Within r2SCAN meta-GGA, the fcc Rh(111)/Rh(111) interface with 7.1 × 10¹⁴ Si atoms/cm² between the two sides (bottom-to-top order, close-packed directions parallel, both leads aligned) (remark: an idealized interface) is found to have a mean Bader charge of the interlayer's Si atoms of 0.85 e and a shortest Si-Rh distance of 2.44 Å. the fcc Cu(111) / 3 Si atoms per nm² / fcc Cu(111) junction (listed from the bottom up, close-packed rows parallel, the two leads twinned) was studied in r2SCAN meta-GGA (remark: an idealized interface), where its mean Bader charge of the interlayer's Si atoms equals 0.08 e and its shortest Si-Cu distance equals 2.52 Å. Within r2SCAN meta-GGA, fcc Cu(111) leads across roughly 10 Å of liquid-quenched Ti3SiN4 (lowest-energy of 3 small samples, listed bottom to top, close-packed rows parallel, both leads aligned) (remark: a learned potential made the glass) is found to have a mean Bader charge of the interlayer's Si atoms of 1.85 e, a mean Bader charge of the interlayer's Ti atoms of 1.86 e and a mean Bader charge of the interlayer's N atoms of -1.79 e. Within r2SCAN meta-GGA, the fcc Ir(111)/Ir(111) interface with 3.5 × 10¹⁴ Si atoms/cm² between the two sides (bottom-to-top order, close-packed directions parallel, both leads aligned) (remark: an idealized interface) is found to have a mean Bader charge of the interlayer's Si atoms of 1.20 e and a shortest Si-Ir distance of 2.54 Å. Within r2SCAN meta-GGA, the Al-terminated θ-CuAl2(110)/Si/Al2-terminated θ-CuAl2(110) junction with 8.2 Si atoms/nm² (stack order bottom → top, close-packed rows ∥) (remark: an idealized interface) is found to have a mean Bader charge of the interlayer's Si atoms of -1.37 e, a shortest Si-Al distance of 2.51 Å and a shortest Si-Cu distance of 2.38 Å.